[r²SCAN] La2EuAl2O7 [#139]: average volume per atom = 12.0 A^3/atom